First-principles data

r²SCAN+rVV10 run on OH on β-Si3N4(0001) with 6.0 Cl and 6.0 NH per nm², molecular adsorption, coverage 0.67 nm⁻² (remark: not checked against measurements; at best metastable, as a reacted form is lower in r2SCAN+rVV10) finished: electronic adsorption energy ΔE_ads, exothermic negative = -0.38 eV
r²SCAN+rVV10//rev-vdW-DF2 run on Ru(CH2CHCHCH2)(PhEt) adsorbed on Ru(0001) precovered with 5.0 O per nm², 1.59 nm² cell, PhEt: ethylbenzene (remark: the same calculation in rev-vdW-DF2 missed its lab check on clean surfaces; a pose with a barely broken bond is lower; an adsorbed state may be short-lived) finished: adsorbate binding energy (negative = attractive) = -3.14 eV
optB88-vdW//rev-vdW-DF2 run on Rh(acac)(CO)2 adsorbed on Rh(111) precovered with 11.4 Al per nm², 1.57 nm² cell, acac: acetylacetonate (remark: the same calculation in rev-vdW-DF2 missed its lab check on clean surfaces; the surface itself rearranges; a bond is so stretched that an adsorbate may be little more than its pieces; it may split as it lands; the layer has a lower arrangement that the search missed; the search may have missed a lower arrangement of the layer) finished: adsorbate binding energy (negative = attractive) = -4.35 eV
r²SCAN+rVV10 run on RuCp2 adsorbed on α-quartz SiO2(10-10) with 7.6 vicinal silanols per nm², molecular adsorption, coverage 0.76 nm⁻² (remark: this method missed its lab check) finished: electronic adsorption energy ΔE_ads, exothermic negative = -0.62 eV
r²SCAN+rVV10//rev-vdW-DF2 run on SiCl3F adsorbed on Ni/Si-terminated NiSi(010) (axes b < a < c) (remark: the same calculation in rev-vdW-DF2 missed its lab check) finished: adsorbate binding energy (negative = attractive) = -0.44 eV, formation energy relative to HF(g), SiH4(g), HCl(g) and H2(g) = -4.30 eV
RPBE//rev-vdW-DF2 run on MoF6 adsorbed on Mo(321) precovered with 10.8 O per nm², 1.11 nm² cell (remark: the same calculation in rev-vdW-DF2 missed its lab check on clean surfaces; the layer rearranges into a higher form than its reference, and a lower one may exist; it may split as it lands) finished: adsorbate binding energy (negative = attractive) = -0.33 eV
optB88-vdW//rev-vdW-DF2 run on CH3CH2OH adsorbed on the Ir(111) surface with 1.9 preadsorbed Cp ligands per nm², 1.61 nm² of surface per periodic cell (remark: the same calculation in rev-vdW-DF2 missed its lab check on clean surfaces; the layer has a lower arrangement that the search missed) finished: adsorbate binding energy (negative = attractive) = -0.75 eV
r²SCAN+rVV10 run on SiHMe3 adsorbed on bare Cu(100), coverage 0.99 per nm², intact (remark: this method missed its lab check) finished: electronic adsorption energy ΔE_ads, exothermic negative = -0.76 eV
RPBE//rev-vdW-DF2 run on SiCl4 adsorbed on Si-terminated Mo3Si(110) precovered with 7.4 Br per nm², 1.35 nm² cell (remark: the same calculation in rev-vdW-DF2 missed its lab check on clean surfaces) finished: adsorbate binding energy (negative = attractive) = 0.19 eV, ΔE_ads relative to the clean surface (positive = weaker adsorption) = -0.11 eV
RPBE//rev-vdW-DF2 run on Si2H6 on Si-terminated tetragonal WSi2(112) at an initial Si adatom coverage of 9.6 × 10¹⁴ cm⁻², 1.24 nm² of surface per periodic cell (remark: the same calculation in rev-vdW-DF2 missed its lab check on clean surfaces; the surface itself rearranges) finished: adsorbate binding energy (negative = attractive) = 0.31 eV, ΔE_ads relative to the clean surface (positive = weaker adsorption) = 0.11 eV
r²SCAN+rVV10 run on HfCp(NMe2)3 adsorbed on Si(100)-(2×1), with one NH2 and one H on each dimer, and every NH2 on the same side of the row, molecular adsorption, coverage 0.85 nm⁻² (remark: not checked against measurements) finished: electronic adsorption energy ΔE_ads, exothermic negative = -0.77 eV
RPBE//rev-vdW-DF2 run on SiCl4 on Si-terminated C54 TiSi2(111) with 13.2 preadsorbed F atoms per nm², 1.36 nm² of surface per periodic cell (remark: the same calculation in rev-vdW-DF2 missed its lab check on clean surfaces; the surface itself rearranges; the layer rearranges into a lower form than its reference; the layer has a lower arrangement that the search missed; the search may have missed a lower arrangement of the layer; may include a further rebuilding of the surface; the layer is metastable) finished: adsorbate binding energy (negative = attractive) = 0.16 eV, ΔE_ads relative to the clean surface (positive = weaker adsorption) = -0.05 eV
RPBE//rev-vdW-DF2 run on PF3 adsorbed on Ru/Si-terminated CsCl-type RuSi(110) precovered with 12.3 Si per nm², 0.97 nm² cell (remark: the same calculation in rev-vdW-DF2 missed its lab check on clean surfaces) finished: adsorbate binding energy (negative = attractive) = 0.31 eV, ΔE_ads relative to the clean surface (positive = weaker adsorption) = 1.28 eV
vdW-DF2 run on DMAS on bare TiC(100), molecular adsorption, coverage 0.82 nm⁻² (remark: the same calculation in r2SCAN+rVV10 missed its lab check; at best metastable, as a reacted form is lower in r2SCAN+rVV10) finished: electronic adsorption energy ΔE_ads, exothermic negative = -0.75 eV
RPBE-D3//r²SCAN+rVV10 run on W(NtBu)2(NMe2)2 adsorbed on hydroxylated β-Ga2O3(010), with 5.8 terminal OH and 5.8 bridging OH per nm², molecular adsorption, coverage 0.49 nm⁻² (remark: not checked against measurements; at best metastable, as a reacted form is lower in r2SCAN+rVV10) finished: electronic adsorption energy ΔE_ads, exothermic negative = -1.26 eV
rev-vdW-DF2 run on RhCl3 adsorbed on the CH3CH(CH2)CH3-precovered (3.0 nm⁻²), Al/Rh-terminated RhAl(110) surface, 1.01 nm² of surface per periodic cell (remark: this method missed its lab check on clean surfaces; the layer rearranges into a higher form than its reference, and a lower one may exist; an adsorbed state may be short-lived; it may split as it lands) finished: adsorbate binding energy (negative = attractive) = -4.65 eV, ΔE_ads relative to the clean surface (positive = weaker adsorption) = -0.01 eV
RPBE-D3//r²SCAN+rVV10 run on WF6 on GaN(0001) covered by F at three-quarters of a monolayer, counted per top Ga atom, molecular adsorption, coverage 0.95 nm⁻² (remark: not checked against measurements; the slab has an unscreened polarization field; a bond of the surface opens) finished: electronic adsorption energy ΔE_ads, exothermic negative = -0.37 eV
RPBE-D3//r²SCAN+rVV10 run on SiH2Cl2 on the bare (001) surface of anatase TiO2, molecular adsorption, coverage 0.78 nm⁻² (remark: not checked against measurements; partly dissociated, with a bond stretched by over 18%; the real surface's reconstruction is left out; the surface is metastable, as it has a lower form; at best metastable, as a reacted form is lower in r2SCAN+rVV10) finished: electronic adsorption energy ΔE_ads, exothermic negative = -1.42 eV
rev-vdW-DF2 run on adsorbed SiHCl3 on tetragonal MoSi2(112) (Si termination, 19.4 Mo/nm² preadsorbed), 1.24 nm² of surface per periodic cell (remark: this method missed its lab check on clean surfaces; an adsorbed state may be short-lived; it may split as it lands) finished: adsorbate binding energy (negative = attractive) = -1.16 eV
rev-vdW-DF2 run on Co(acac)3 adsorbed on Co/Si-terminated CoSi(100) precovered with 14.1 Si per nm², 1.56 nm² cell, acac: acetylacetonate (remark: this method missed its lab check on clean surfaces; the surface itself rearranges) finished: adsorbate binding energy (negative = attractive) = -0.82 eV, ΔE_ads relative to the clean surface (positive = weaker adsorption) = 1.34 eV
RPBE//rev-vdW-DF2 run on CH3 on Al/Sc-terminated Al3Sc(111) in the presence of preadsorbed bromine (8.6 × 10¹⁴ atoms/cm²), 1.16 nm² of surface per periodic cell (remark: the same calculation in rev-vdW-DF2 missed its lab check on clean surfaces) finished: adsorbate binding energy (negative = attractive) = -0.34 eV, ΔE_ads relative to the clean surface (positive = weaker adsorption) = 1.32 eV
r²SCAN+rVV10 run on MoO2Cl2 adsorbed on TiN(111), with a full layer of F in the places of the next N, coverage 1.08 per nm², intact (remark: not checked against measurements; partly dissociated, with a bond stretched by over 18%; an idealized termination; at best metastable, as a reacted form is lower in r2SCAN+rVV10; a bond of the surface opens) finished: electronic adsorption energy ΔE_ads, exothermic negative = -0.79 eV
HSE06-D3//r²SCAN+rVV10 run on TaCl5/m-HfO2(001) (clean surface), molecular adsorption, coverage 0.95 nm⁻² (remark: not checked against measurements; the surface is metastable, as it has a lower form; at best metastable, as a reacted form is lower in r2SCAN+rVV10) finished: electronic adsorption energy ΔE_ads, exothermic negative = -3.75 eV
rev-vdW-DF2//r²SCAN+rVV10 run on iPrOH adsorbed on a free monolayer of WS2, coverage 0.72 per nm², intact (remark: not checked against measurements) finished: electronic adsorption energy ΔE_ads, exothermic negative = -0.31 eV